| Crystal | Symmetry | Method | Result | observed |
|---|---|---|---|---|
| Ag2CuAl4 | P4/mmm | HSE06 | DOS near EF (about ±0.2 eV) 0.227 states/eV per atom | - |
| scandium titanium nitride (Sc2TiN) | Immm | r²SCAN | DOS near EF (about ±0.2 eV) 0.723 states/eV per atom; avg. Fermi velocity vF 2.509 10⁵ m/s; isotropically averaged Drude plasma energy 2.930 eV; ρ0λ averaged over transport directions 18.04 10⁻¹⁶ Ω m² | - |
| GaAl3As2BiSb | Cm | GGA-PBEsol | lowest zone-center optical phonon frequency (negative if imaginary) 37.39 cm⁻¹ | - |
| Lu4CNO2 | I4/mmm | WC | DOS near EF (about ±0.2 eV) 0.165 states/eV per atom | - |
| scandium(III) selenide | R-3 | r2SCAN-L | calculated minimum vertical band gap 1.351 eV | Sc2Se3 (Fddd): band gap = 2.13 eV |
| ZrTi2S3Se3 | P3m1 | optB88-vdW | DOS near EF (about ±0.2 eV) 0.169 states/eV per atom | - |
| Ti2MoAl2 intermetallic | C2/m | r²SCAN | volume 16 Å3/atom | - |
| lithium stannate | Cmc21 | r²SCAN | enthalpy of formation -2.0 eV atom⁻¹ | - |